Computed values

| Compound | Space group | Theory | Remark | Result |
|---|---|---|---|---|
| NiSc6S6 | R-3, No. 148 | r²SCAN | the magnetic order is undecided | net spin moment 0.16 μ_B/atom |
| W3Si8N14 | P-6m2, No. 187 | r²SCAN | - | ΔHf -1.06 eV atom⁻¹ |